Simulation summary

Bi8Se5Cl in Cm, #8, near configuration; r2SCAN+D3(BJ); d_min(Cl–Cl) 4.022 angstrom
Hf2Pd2Te7Cl in P-3m1, #164, pair in the middle configuration; r2SCAN+rVV10; d_min(Cl–Cl) 5.373 angstrom
Ti8Ta2Al4C5Cl in Pm, close pair; DFT-r2SCAN; d_min(Cl–Cl) 3.082 angstrom
Cs6Tl3Ti3Br16Cl2 in Cm, #8, near configuration; DFT-r2SCAN (remark: doubtful: the cells may differ in a second way, such as a distortion that only some of them made, so their differences needn't come from the stated change); d_min(Cl–Cl) 3.480 angstrom
Sn3Bi12S19Cl2 in Cm, #8, near configuration; r2SCAN+rVV10; d_min(Cl–Cl) 3.526 angstrom
Ti6O11Cl in Cm, #8, two widely spaced dopants; DFT-PBEsol; d_min(Cl–Cl) 4.756 angstrom
Bi3Sb9Se10Cl2Te6 in P1, #1, two widely spaced dopants; r2SCAN+D3(BJ); d_min(Cl–Cl) 7.965 angstrom